Simulation summary

With GGA-PBEsol, we obtain for orthorhombic GeSi5C5Sn (space group Pmm2) a heat of formation of 0.15 eV per atom.
With HSE06, we obtain for BaSrAg2Au2Sn2Se8 (space group P2) (+2% biaxial strain in the (001) plane) a longest Se bond length in the first coordination shell of 2.579 angstrom and an out-of-plane strain ε_⊥ for the (001) orientation of -3.319 %.
With PBE0, we obtain for tetragonal ScLaOSe2 (space group P4/nmm) a calculated E_g of 1.59 eV.
With r²SCAN, we obtain for rhombohedral Al4AgCu3O8 (space group R-3m) a bulk modulus of 184 GPa.